Computed values

compound & system & theory & remark & result \\
\hline
Ru(CH3CH) adsorbed on the Ru(10-15) surface & - & optB88-vdW//rev-vdW-DF2 & the same calculation in rev-vdW-DF2 missed its lab check & E_f [reference phases: Ru(s), CH4(g), H2(g)] 1.23 eV \\
fluorine-on-oxygen substitutional defect in InGaZnO4 (amorphous, 3 K/ps cooling) & on the oxygen site formerly bound to gallium at 1.88 Å, zinc at 2.02 and 2.10 Å and indium at 2.29 Å, Fermi energy at the conduction band edge, with respect to ½F2 and ½O2 & DD-PBE0 & a learned potential made the glass; not checked against measurements; one site in one model & E_form, charge state +1 -0.50 eV \\
CH2CHCH2 adsorbed on Mo(321) & - & rev-vdW-DF2 & this method missed its lab check & formation energy referenced to gas-phase CH4 and H2 1.03 eV \\